Computed values

Zr3V3C (Fd-3m) by GGA-PBE => largest local magnetic moment (spin contribution) 0.000 Bohr magnetons
MoSeTe (P6$_3$mc, No. 186) by rVV10 => lowest optical phonon frequency at Γ (imaginary shown as negative) 23.55 cm⁻¹